With DFT-PBEsol, we obtain for Ti<sub>3</sub>Zn<sub>2</sub>Al in Cmmm an E<sub>f</sub> of -0.28 eV atom⁻¹.